First-principles data

Within r2SCAN+rVV10, a surface Si atom (bonded to O and 2 C, and to O of the adsorbate; 1.5 Å below the adsorbate-free surface's top heavy atom) beside reacted acetone (turned into C4H9O (with CH3 from the slab, on Si)) on a-SiO$_2$ with 2.1 OSiMe3/nm² and 2.1 OH/nm² (coverage = 0.69/nm2) (remark: one small patch, and a learned potential made the glass; the surface is metastable, as it has a lower form; other products may be lower) is found to have a bonded Si–O distance of 1.65 Å, a shortest Si–C bond length of 1.84 Å, a maximum Si–C bond length of 1.86 Å and a Si–O(ads) bond length of 1.63 Å.
the aqueous cleavage of the Si-N bond of Si(NHSiH3)2(NH2)-NH2 (a cluster model of silicon nitride) by H2PO4⁻ (3 further explicit waters, etchant at 1 mol/L, associative path) was studied in PBE0-D3(BJ)/SMD//B3LYP-D4 (remark: this method missed its lab check; ωB97M-V's Si-N barriers are far below those from measured etch rates), where its largest free energy barrier at 25 °C measured from the reactants or any preceding minimum equals 31.2 kJ mol⁻¹ and its lg(k/s⁻¹) per bond from Eyring theory at 25 °C and c(etchant) = 1 mol/L equals 7.3.
an O vacancy with 2 neighboring O replaced by 2 N, near the a-SiO$_2$/a-InGaZnO$_4$ interface (z = 6.4 Å into amorphous InGaZnO$_4$, with z = 0 at interface 1) was studied in HSE06 (remark: one site in one model; a metastable level; a nearby site is lower; a lower state of another sort isn't counted; the defect moves or rebonds away from this site; includes a wider rearrangement of the stack; this method missed its lab check), where its E$_t$ − E$_v$ (+1/0), a-InGaZnO$_4$ equals 1.49 eV.
the reaction MoH2(EtCp)2* → MoH2(EtCp)* + (EtCp)* on Mo(110) precovered with 9.1 O per nm² (simulation cell of 1.75 nm² in the surface plane) was studied in rev-vdW-DF2, where its molybdenum-carbon distance in the activated complex (bond being broken) equals 2.96 Å, its TS imaginary mode frequency with a frozen slab (absolute value) equals 124 cm⁻¹, its net QTAIM charge on the adsorbate in the transition state equals -0.95 e and its ZPE correction to the forward barrier equals 0.04 eV.
the reactant complex (RC) for the ligand-exchange reaction Al(C$_2$H$_5$)Cl$_2$ + Zn(C$_2$H$_5$)$_2$ → Al(C$_2$H$_5$)$_2$Cl + Zn(C$_2$H$_5$)Cl in the gas phase (singlet state) was studied in ωB97X-D3(BJ), where its ΔS(298 K, 1 bar) relative to separated reactants equals -182.8 J/(mol K), its length of the additional Al-C bond between the two reactants equals 2.55 Å, its MBO(Al–C) for the additional bond between reactants 1 and 2 equals 0.22, its length of the additional Al-H bond between the two reactants equals 2.03 Å, its MBO(Al–H) for the additional bond between reactants 1 and 2 equals 0.13 and its Hirshfeld charge of the first reactant fragment equals -0.08 e.
Within transition-state theory on HSE06-D3(BJ)//r2SCAN+rVV10, the reaction O-H* + Ge2H6 → O-GeH3* + GeH4 (first ligand exchange; GeH3 = germyl) on monoclinic HfO$_2$($\bar{1}$11) bearing 2.3 terminal OH and 2.3 bridging OH per nm² (hydroxylated) (periodic cell with a 1.31 nm² cross section) (remark: r2SCAN+rVV10 missed its lab check on barriers) is found to have a log_10 r for barrier crossing from the gas phase (r in s⁻¹ per unoccupied site, p = 1 Torr, T = 100 °C) of -4.2, a log_10 r for barrier crossing from the gas phase (r in s⁻¹ per unoccupied site, p = 1 Torr, T = 200 °C) of -3.2, a log_10 r for barrier crossing from the gas phase (r in s⁻¹ per unoccupied site, p = 1 Torr, T = 300 °C) of -2.6, a log_10 r for barrier crossing from the gas phase (r in s⁻¹ per unoccupied site, p = 1 Torr, T = 400 °C) of -2.1, a log10(k$_f$/s⁻¹) at 100 °C starting from the adsorbed pre-reaction complex of -3.4 and a log10(k$_f$/s⁻¹) at 200 °C starting from the adsorbed pre-reaction complex of -0.1.
Within r2SCAN+rVV10, the reaction OMe* + H* → MeOH (ligand's removal by adsorbed hydrogen; following MeOH → OMe* + H*) on bare Pt(111) (1.07 nm² cell) (remark: not checked against measurements; its electronic state is in doubt) is found to have an E$_{act}$ of 0.31 eV, a reverse barrier from the adsorbed products of 0.83 eV and an overall barrier height, largest energy difference between any state and a later, higher one, counting desorption of 0.70 eV.
Within r2SCAN+rVV10//rev-vdW-DF2, solid Ga(C14H23N2O2)(Me)2 (C14H23N2O2 has SMILES CC(C1=NC(C(C)C)CO1)=C1[N-]C(C(C)C)CO1) (molecular crystal, space group P212121, 8 formula units per primitive cell, hypothetical structure by analogy with the aluminum compound) (remark: the same calculation in rev-vdW-DF2 missed its lab check on differences between like compounds) is found to have an energy of sublimation in the static-lattice approximation of 120.6 kJ mol⁻¹ and a sublimation enthalpy at 298 K, estimated as the static lattice energy magnitude minus 2RT of 115.7 kJ mol⁻¹.
Within r2SCAN+rVV10, a CuInP$_2$S$_6$-type monolayer of CuGaP$_2$S$_6$ (upward-pointing dipole, relaxed from a polar starting structure) (remark: not checked against measurements; another form is lower than the polar one) is found to have a minimum Ga–S distance for 6-fold coordinated Ga of 2.41 Å, a largest Ga–S interatomic distance for Ga with 6 neighbours of 2.62 Å and a d(Cu–S) for 3-fold coordinated Cu of 2.20 Å.
Within r2SCAN, an In atom (bonded to 6 O; 3.90 Å from the defect) at an O vacancy holding one H (charge -1; as H on metal; the missing O was bonded to 1 In, 1 Ga and 2 Zn; nearest metals Ga at 1.7 Å, Zn at 1.9 Å, In at 2.1 Å, Zn at 2.2 Å and Zn at 3.4 Å) in melt-quenched amorphous InGaZnO$_4$ (quench rate 270 K/ps) (remark: not checked against measurements; a learned potential made the glass; metals trap two of the electrons, and in HSE06 such forms are almost never as stable as charge +1; without the cell's charged background, about 0.2 eV higher per unit of positive charge; with the core hole its sign may differ) is found to have an initial-state chemical shift of the In 1s binding energy from its mean in the defect-free film of 0.13 eV and a ΔE$_B$(In 1s, initial state) with respect to the same site in the defect-free cell of 0.00 eV.
Within HSE06, m-phase HfO$_2$ (P21/c) containing barium at 3.12% and molybdenum at 3.12% of all cations (stress-free, Hf$_{30}$BaMoO$_{64}$ SQS supercell, one configuration) (remark: not checked against measurements) is found to have a calculated E$_{gap}$ (counting any defect levels) of 2.79 eV.
Within HSE06, wurtzite GaN with Mg on 16.7% of the cation sites and Sn on 16.7% of the cation sites (stress-free, one quasi-random Ga32Mg8Sn8N48 cell) (remark: not checked against measurements) is found to have an ε$_⊥$^S (static, E ⊥ c) of 9.77 and a static k value along c at fixed strain of 10.93.
Within r2SCAN+rVV10, the band of the bend of OH bonded to Hf and two Zr (the higher in wavenumber of 2 such; one mode per cell) at the reacting site after the step O-HfCl3* + H2O → O-HfCl2(OH)* + HCl (earlier: HfCl4 binds at O-H and loses Cl as HCl) on hydroxylated ($\bar{1}$11) surface of monoclinic ZrO$_2$ with 4.5 bridging OH groups per nm² (lateral cell size 1.3 nm²) (remark: the product may have lower forms) is found to have a relative weight of the specified vibration in the band of 74 %.
the nitrogen dangling bond backed by two silicon atoms in the vicinity of the interface between a nitrided SiO$_2$ film and (110)-oriented silicon (0.3 Å into the amorphous SiO2 from interface 2, total charge 0, reaction: N-H + H′2 → N-H′ + HH′) was studied in r2SCAN+rVV10 (remark: one path at one site in one model; the same calculation in HSE06 missed its lab check), where its activation energy of the forward reaction equals 3.23 eV, its E$_{TS}$ − E$_{FS}$ equals 3.23 eV and its ΔE$_{rxn}$ equals 0.00 eV.
Within transition-state theory with Eckart tunneling on r2SCAN-D4//ωB97X-D3(BJ), the gas-phase abstraction Si(OCH3)4 + CH3 → Si(OCH2)(OCH3)3 + CH4 is found to have a decadic logarithm of the reaction rate constant in cm³ per molecule per second at 100 °C in the high-pressure limit of -16.3, a decadic logarithm of the reaction rate constant in cm³ per molecule per second at 200 °C in the high-pressure limit of -15.7, a decadic logarithm of the reaction rate constant in cm³ per molecule per second at 300 °C in the high-pressure limit of -15.2 and a decadic logarithm of the reaction rate constant in cm³ per molecule per second at 400 °C in the high-pressure limit of -14.8.
Within r2SCAN on HSE06 geometries, substitutional Ag on the Hf site (Ag$_\text{Hf}$) in ordered Hf$_{0.5}$Zr$_{0.5}$O$_2$ [Pc, No. 7] (polar orthorhombic phase, Hf and Zr in alternate (001) planes, charge -2, spin 1/2, about C1 symmetry, nucleus: Hf with 7 O at 2.05 to 2.26 Å, 3.7 Å from the atom with the most spin) (remark: hardly checked against measurements for such a metal; the isotropic part lacks core polarization) is found to have a ¹⁷⁷Hf isotropic hyperfine parameter a$_{iso}$ of 2.30 MHz and a ¹⁷⁷Hf dipolar HFC A$_{dip}$ (A∥ = A$_{iso}$ + 2A_dip) of 0.88 MHz.
Within HSE06, a Si dangling bond with C, C, N back bonds plus an extra Br, near the interface of nitrided SiO$_2$ and 4H-SiC(11$\bar{2}$0) (depth 0.7 Å in 4H-SiC, interface 2) (remark: one site in one model; the site was built around H, so may be tight; a lower structure may be missing; not checked against measurements) is found to have an energy required to remove the Br atom to a free neutral atom at fixed defect charge 0 of 2.72 eV, a BE vs. free Br atom (E$_F$ at 4H-SiC VB edge, positive = bound) of 1.31 eV, a Br removal energy referenced to the free atom at E$_F$ = (E$_c$ + E$_v$)/2 of 4H-SiC (positive if bound) of 2.72 eV and an energy gain on capture of a neutral Br atom from vacuum (Fermi level at the 4H-SiC conduction-band minimum, positive if exothermic) of 2.35 eV.
Within rev-vdW-DF2, the surface reaction Rh(acac)(CO)$_2$* -> Rh(CO)$_2$* + acac* on the (111) surface of Rh precovered with 5.1 C$_2$H$_5$ per nm² (1.57 nm² cell, acac: acetylacetonate) (remark: this method missed its lab check on clean surfaces' barriers; the barrier may be too high, as the path starts above the reactants' lowest state; a lower path may have been missed) is found to have a reaction barrier measured from the adsorbed reactant of 2.28 eV and a transition-state energy relative to the gas-phase reactant of 0.62 eV.
Substitutional vanadium on the Al site in AlN (charge 0, spin 1, about C3v symmetry, nucleus: N with 3 Al at 1.87 to 1.89 Å and 1 V at 1.97 Å, 1.97 Å from the atom with the most spin, mean of 3 alike) was studied in DD-PBE0 on HSE06 geometries, where its ¹⁴N Fermi contact hyperfine constant equals -2.90 MHz, its dipolar hyperfine coupling T of ¹⁴N (A∥ = A$_{iso}$ + 2T) equals -0.41 MHz, its quadrupolar coupling constant C$_Q$ for nitrogen-14 equals -0.21 MHz and its net unpaired spin inside the atomic Voronoi polyhedron equals 0.019 electrons.
An interstitial Ta atom (Ta$_\text{i}$) in cubic HfC [Fm$\bar{3}$m, No. 225] was studied in optB86b-vdW on r2SCAN geometries (remark: not checked against measurements), where its heat of solution of Ta from bulk tantalum equals 9.81 eV.
the reaction TiCpCl2* → TiCl2* + (Cp)* on Si/Ti-terminated C54-TiSi2(131) (axes a < b < c) was studied in harmonic transition-state theory on RPBE//rev-vdW-DF2 (remark: the barrier may be too low, as DFT didn't follow the whole path; a much lower path may exist; DFT didn't follow the whole path), where its log10(k$_1$/s⁻¹), forward step, T = 200 °C equals -0.6, its log10(k$_1$/s⁻¹), forward step, T = 300 °C equals 1.8, its log10(k$_1$/s⁻¹), forward step, T = 400 °C equals 3.5 and its log10 of the reverse rate coefficient in s⁻¹ per surface site at 300 °C, for unit coverages of the reacting species equals 0.3.
Within HSE06 ΔSCF on r2SCAN+rVV10 geometries, an S atom (bonded to H and C, and to Cu of the surface) of intact adsorbed EtSH on bare Cu2O(111) (coverage 0.81 per nm²) (remark: its lab check passed, but had no case like this; another termination may be more stable; the surface is metastable, as it has a lower form; less sure, as electrons probably drifted into a level that the hole pulls down) is found to have a BE(S 2p3/2) relative to E$_{vac}$ of the surface prior to adsorption (single-line experimental calibration) of 169.53 eV.
a Ge monovacancy near the interface between GeO$_2$ and Ge(001) (Δz = 5.1 Å into Ge from interface 1, site with coordination 4 (all Ge)) was studied in HSE06 (remark: one site in one model), where its total spin magnetic moment (q = -2) equals 0.00 Bohr magnetons and its shortest Ge–Ge internuclear distance across the vacancy with defect charge q = -2 equals 3.06 Å.
Within r2SCAN, Rh migration by the vacancy mechanism in ZrC [Fm-3m] (on Zr's site, paired with a vacancy of Zr) is found to have a net atomic charge of Rh from Bader analysis, lowest-energy state of -0.03 e, a μ(Rh) in the lowest-energy state of 0 Bohr magnetons, a ground-state relaxation volume of -7.9 Å³ and a closest Rh-C contact in the lowest-energy structure of 2.14 Å.